Computed values

| crystal | case | theory | spontaneous polarization (half the charge switched along c) [μC/cm²] |
|---|---|---|---|
| O-doped wurtzite AlN with O on 6.25% of anion sites and charge-compensating vacancies on 2.08% of cation sites | (0001) film at +1% biaxial strain, Al47N45O3 cell, uniform polarization reversal through the layered hexagonal structure | GGA-PBEsol | 124.6 |